Calculated properties

A neutral vacancy on the palladium sublattice in Mg6IrPd2 [#164] (supercell of 36 atoms) was studied in DFT (r2SCAN), where its N(E) within ~0.4 eV of EF equals 0.339 states/eV per atom.
Within r2SCAN+D3(BJ), W3VS4Se4 [#8] is found to have a lattice constant a of 25.80 Å, a lattice parameter b of 3.235 Å and a length of lattice vector c of 5.598 Å.